Computed values

| Compound | Symmetry | Functional | Resistivity ρ at 300 K [μΩ-cm] |
|---|---|---|---|
| Ta2V2CN3 | #6 | DFT-PBEsol | 28 |
| Hf2GaB6 | #191 | DFT-PBEsol | 14 |
| HfZr2TiN2 | Pm | DFT-PBEsol | 28 |
| TaRh2Zn | #139 | DFT-PBEsol | 12 |